According to DFT-r2SCAN, P on Si's site near the interface of SiO2 on Si(001) (model 3) (at a depth of 3.4 Å in the Si from interface 1) (remark: one site in one model; shallow levels aren't counted) has a stable charge q for E_V ≤ E_F ≤ E_C of Si of 1 e.
At the TASK level, an O vacancy with added 2 H near the interface of HfO2/SiO2 on Si(001) (model 2) (0.0 Å beneath the top (001) surface of Si in contact with SiO₂, interface 1) (remark: one site in one model; shallow levels aren't counted) shows a stable charge q for E_V ≤ E_F ≤ E_C of Si of 0.00 e.
According to HISS, substitutional N on the Si site with added H near the Si₃N₄/Si(001) interface (at a depth of 2.1 Å in the Si from interface 1) (remark: one site in one model; shallow levels aren't counted; includes a wider rearrangement of the stack) has a stable charge q for E_V ≤ E_F ≤ E_C of Si of 0.00 e.